Computed values

With r2SCAN, we obtain for W replacing Ni at the Σ5 (310) symmetric tilt boundary about [001] in fluorite-structured NiSi2 (solute at its minimum-energy site, area per solute 0.92 nm²) a solute-to-nearest-Si distance for the W solute of 2.47 Å, a solute-to-nearest-Ni distance for the W solute of 2.75 Å, a q_Bader of the W solute of 0.38 e, a Hirshfeld magnetic moment of the tungsten solute of 0.00 Bohr magnetons and a site volume of the W solute from Voronoi tessellation of 13.1 Å3.